Calculated properties

1. (101)-oriented α-cristobalite SiO2 with a single-silanol surface concentration of 4.9 × 10¹⁴ cm⁻², C atom (in C10H25HfN2O; bonded to O and 3 C) of the adsorbed product of the step O-Hf(NEtMe)3* + tBuOH → O-Hf(NEtMe)2(OtBu)* + HNEtMe (earlier: Hf(NEtMe)4 binds at O-H and loses NEtMe as HNEtMe), surface coverage 0.61 nm⁻²: HSE06 ΔSCF on r2SCAN+rVV10 geometries (remark: its lab check passed, but had no case like this; the product may have lower forms) core-level C 1s binding energy (from the vacuum level of the adsorbate-free surface, calibrated to one measured line) 291.86 eV
2. gas-phase reaction GaH2Me → GaH2 + Me: a collision-limit estimate on CCSD(T)//PBE0-D3(BJ) (remark: not checked against measurements) log10 of an upper bound on the high-pressure rate constant in s⁻¹ (200 °C) -17.3, log10 of an upper bound on the high-pressure rate constant in s⁻¹ (300 °C) -11.1, log10 of an upper bound on the high-pressure rate constant in s⁻¹ (400 °C) -6.8
3. S substituting for Al at the coincidence interface of Al3Sc(111) with Si-terminated 3C-SiC(111), 1 solute per 1.16 nm², 4:13 surface unit cell match, twist angle 13.9°, SiC strain 4.1% and 4.1%: r2SCAN meta-GGA (remark: not checked against measurements; an idealized interface, with no sites tried inside the SiC; the conductor would break within itself first) free-surface segregation energy from a substitutional site in bulk Al3Sc (negative if bound) (solute on the Al3Sc fracture surface) -1.86 eV
4. the gas-phase dissociative electron attachment e⁻ + NbOCl2 → NbCl2 + O⁻: r2SCAN-D4//ωB97X-D3(BJ) (remark: not checked against measurements) thermochemical threshold energy at 0 K 5.96 eV
5. the gas-phase dissociative electron attachment e⁻ + SnF3(NH2) → SnF3⁻ + NH2: r2SCAN-D4//ωB97X-D3(BJ) (remark: not checked against measurements) thermochemical threshold energy at 0 K -1.12 eV
6. W_5 on single-layer WSe2, no reaction with the surface: r2SCAN+rVV10 (remark: this method missed its lab check) energy of the heaped or upright form less the flat-lying form -2.46 eV
7. gaseous Mo(CO), name: carbonylmolybdenum: PBE0-D3(BJ)//ωB97X-D3(BJ) electronic energy of the septet relative to the quintet 0.27 eV
8. wurtzite ZnO with Ga replacing Zn at the 180° domain wall on (11-20), armchair IDB, charge state q = +1, defect coverage of 1 per 116 Å² of domain wall: r2SCAN+rVV10 (remark: not checked against measurements; uncorrected for its images' field, which can attract the wall) binding energy to the wall (positive if they attract) 0.034 eV, size of its energy difference between the two domains 0.000 eV
9. SrTiO3 perovskite, (110) film clamped to the lattice of CaRuO3, space group Imm2, pseudocubic axes a ≤ b: PBEsol on r2SCAN+rVV10 geometries (remark: not checked against measurements) mean Born effective charge of Sr along a 2.55 e, mean Born effective charge of Sr along b 2.55 e, mean Born effective charge of Sr along c 2.51 e, mean Born effective charge of Ti along a 7.20 e, mean Born effective charge of Ti along b 7.20 e, mean Born effective charge of Ti along c 7.38 e
10. rhombohedral VI3 (R-3): rev-vdW-DF2 (remark: not checked against measurements; open d shells are described poorly without a U) harmonic free energy of formation at 200 °C (from solid V and I2 gas at 1 bar) -0.484 eV/atom, harmonic free energy of formation at 300 °C (from solid V and I2 gas at 1 bar) -0.425 eV/atom, harmonic free energy of formation at 400 °C (from solid V and I2 gas at 1 bar) -0.367 eV/atom
11. the gas-phase ion-pair formation e⁻ + SiMe2(OiPr) → SiMe2⁻ + OiPr⁺ (rearranged) + e⁻: ωB97M-V//ωB97X-D3(BJ) (remark: not checked against measurements) thermochemical threshold energy at 0 K 8.92 eV
12. gaseous LaCl2Br⁺, doublet, cation of: bromodichlorolanthanum: ωB97X-D3(BJ) Hirshfeld charge on the La atom 1.17 e, least positive Hirshfeld charge on one Cl atom -0.20 e, most positive Hirshfeld charge on one Cl atom -0.07 e, Hirshfeld charge on the Br atom 0.10 e, Hirshfeld spin population on the La atom 0.01, lowest Hirshfeld spin population on one Cl atom 0.00
13. a Ti vacancy in a stack of monoclinic HfO2(010) between TiN(001) electrodes, in the electrode's outer plane at interface 1, at a site bonded to 5 N + 1 O, 9.4×10¹³ per cm²: r2SCAN meta-GGA (remark: one site in one model; not checked against measurements) formation energy at the electrode's Fermi level (against hcp Ti) 4.27 eV
14. hydroxylated monoclinic ZrO2(-111) facet bearing 4.5 bridging OH groups per square nanometer, reaction O-H* + Hf(NMe2)4 → O-Hf(NMe2)3* + HNMe2 (Hf(NMe2)4 = tetrakis(dimethylamido)hafnium) at a full inhibitor layer of butanethiol (bound by BuSH + OH* → C4H9S* + H2O; 3.0 per nm²), less one molecule per cell,, 1.33 nm² supercell: ωB97M-V//r2SCAN+rVV10 (remark: not checked against measurements) reaction energy (from the separated reactants to the adsorbed products) -1.69 eV
15. orthorhombic Pca2_1 ZrO2:Si with Si on 6.25% of cation sites and the dopants put into adjacent cation planes in turn, the planes normal to the polar phase's c axis, unstressed, Zr30Si2O64 simulation cell, uniform polarization switching through a tetragonal intermediate structure: DFT (PBEsol) (remark: not checked against measurements) switching barrier 5.3 meV per formula unit, energy of the reversed state relative to the start, with the dopants left in place -20.7 meV per formula unit, spontaneous polarization (half the charge switched along c) 46.4 μC/cm²
16. step in which adsorbed CH2C(CH)CH2 and adsorbed O react to give adsorbed CH2C(C)CH2 and adsorbed OH on Ru(10-11): harmonic transition-state theory on optB88-vdW//rev-vdW-DF2 (remark: the same calculation in rev-vdW-DF2 missed its lab check on barriers) log10 of the forward rate constant in s⁻¹ (200 °C, per site at unit coverages) 1.4, log10 of the forward rate constant in s⁻¹ (300 °C, per site at unit coverages) 3.4, log10 of the forward rate constant in s⁻¹ (400 °C, per site at unit coverages) 4.9, log10 of the backward rate constant in s⁻¹ (300 °C, per site at unit coverages) 3.9
17. Si2H6* → 2 SiH3* on W(110): r2SCAN+rVV10//rev-vdW-DF2 (remark: the same calculation in rev-vdW-DF2 missed its lab check; an adsorbate has partly split; it probably has a faster way to split) activation barrier from the adsorbed reactant 0.76 eV
18. gas-phase dissociation InCl2(NEt2)⁺ → InCl2 + NEt2⁺ (rearranged): ωB97M-V//ωB97X-D3(BJ) (remark: not checked against measurements; the ion is at best metastable) dissociation energy at 0 K -0.27 eV
19. CH3NH2 adsorbed on Si-terminated HfSi(210) (axes b < c < a): detailed balance with unit sticking on optB88-vdW//rev-vdW-DF2 (remark: the same calculation in rev-vdW-DF2 missed its lab check on binding energies) log10 of the desorption rate constant in s⁻¹ (200 °C) 1.1, log10 of the desorption rate constant in s⁻¹ (300 °C) 3.7, log10 of the desorption rate constant in s⁻¹ (400 °C) 5.5
20. elementary step Al(CH3)2I* + * → Al(CH3)I* + CH3* on Mo(110): RPBE//rev-vdW-DF2 (remark: no saddle was found on the path; a reactant or product has no intact minimum; further bonds break past the saddle) energy of the proposed path's top relative to the gas-phase reactant 0.12 eV
21. Si2Cl6 surface species on an MoSi2(112) slab (tetragonal, Si-terminated): detailed balance with unit sticking on rev-vdW-DF2 (remark: this method missed its lab check on binding energies) log10 of the desorption rate constant in s⁻¹ (200 °C) 11.5, log10 of the desorption rate constant in s⁻¹ (300 °C) 12.3, log10 of the desorption rate constant in s⁻¹ (400 °C) 12.9
22. splitting of chemisorbed Al(CH3)2ClF into adsorbed Al(CH3)2F and a chlorine adatom on Al-terminated Al3Ti(110): rev-vdW-DF2 (remark: this method puts whole depositions too far uphill) reaction energy (each species adsorbed separately) 0.13 eV
23. NaSn5 (P-42_1m, No. 113), r²SCAN geometry: DFT (PBEsol) mean Fermi velocity 10.9 ×10⁵ m/s
24. Ru interstitial in a-HfAl2O5, charge state +2, EF at midgap, averaged over the lowest-energy site of each cell: r2SCAN meta-GGA (remark: not checked against measurements; a learned potential made the glass; the glass settled further in some cells) solution energy (against bulk Ru) 2.62 eV, solution energy (against a free Ru atom) -3.66 eV
25. amorphous InGaZnO4 (cooled at 270 K/ps), O atom (neighbours Ga at 1.77 Å (which has 4 O), Ga at 1.86 Å (4 O), In at 2.10 Å (5 O); 3.3 Å from the defect) at an O vacancy (charge +2; the missing O was bonded to 1 In and 2 Ga; nearest metals Ga at 2.1 Å, In at 2.2 Å, Ga at 2.4 Å, Zn at 3.0 Å and Ga at 3.0 Å): r2SCAN with half a core hole (remark: such values missed their lab check; a learned potential made the glass; includes a lasting rearrangement of the glass) shift of the onset of the O K-edge absorption (relative to the same atom without the defect) -0.15 eV, shift of the centroid of the O K-edge absorption (relative to the same atom without the defect) -0.06 eV
26. RuOF2⁺ + O + 2e⁻ channel in electron ionization of gaseous RuO2F2: B2GP-PLYP-D3(BJ)//ωB97X-D3(BJ) (remark: not checked against measurements; a ground state's spin is unsure) thermochemical threshold energy at 0 K 14.81 eV
27. intermediate in the aqueous oxidation of the Si-Si bond of SiH3-SiH3 (a cluster model of silicon) by HO2⁻, 3 further explicit waters, etchant at 1 mol/L, multistep oxidation; at this point: with the bond whole: B3LYP-D4/C-PCM Si-Si distance (bond to the leaving group) 2.350 Å
28. NH2/NH-terminated β-Si3N4(0001) (6.0 NH2 nm⁻², 6.0 NH nm⁻²), band of the C-H stretch of CH3 bonded to N (the 2nd highest in wavenumber of 3 such; one mode per cell) at the reacting site after the step N-H* + HfCp(NMe2)3 → N-Hf(C5H5)(NMe2)2* + HNMe2, cell area 1.5 nm²: r2SCAN+rVV10 (remark: the product may have lower forms) mean length of the stretching bonds 1.092 Å, Cartesian force constant between the bond's two atoms (along the bond) 29.8 eV/Å²
29. the reaction SiHF3* → SiF3* + H* on Si-terminated PtSi(011) (axes b < a < c): RPBE//rev-vdW-DF2 (remark: not checked against measurements) reaction energy (each species adsorbed separately) -1.13 eV
30. aqueous reaction H2O2 + [Si(OH)3(OIn(OH)3)]⁻ → [In(OH)3(OOH)]⁻ + Si(OH)4, 1 M undissociated species in pure water, implicit solvent only: DLPNO-CCSD(T)/CBS//B3LYP-D4 plus ωB97M-V/SMD solvation (remark: checked against only a few measurements) Gibbs energy of reaction at 25 °C 23.8 kJ/mol
31. amorphous multicomponent oxide with In, Ga and Zn cations in a mole ratio of 3:2:1, O atom (bonded to 2 Ga and 1 Zn; 3.27 Å from the defect) at an O vacancy (charge 0; the missing O was bonded to 2 In, 1 Ga and 1 Zn; nearest metals Zn at 1.7 Å, Ga at 1.7 Å, In at 2.6 Å, In at 3.0 Å and In at 3.7 Å): HSE06 on r2SCAN geometries (remark: such values missed their lab check; a learned potential made the glass) quadrupole coupling C_Q of ¹⁷O 4.62 MHz
32. the gas-phase reaction Ti(CH3CH(CH3)O)4 → TiH(CH3CH(CH3)O)3 + CH3C(CH3)O: rev-vdW-DF2//PBE0-D3(BJ) (remark: not checked against measurements) reaction enthalpy at 298 K 190.8 kJ/mol